Calculated properties

| Compound | System | Method | Lattice parameter a [Å] | Mean dopant-site bond length (CN = 4) [Å] | Change in cell volume per atom [%] |
|---|---|---|---|---|---|
| silicon-III | Zn at a substitutional site (Zn(Si)), sublattice concentration 1/64 | r2SCAN meta-GGA | 6.642 | 2.476 | -0.215 |